MoWZr2 [P4mm] by RPA@r²SCAN -> formation enthalpy 0.07 eV atom⁻¹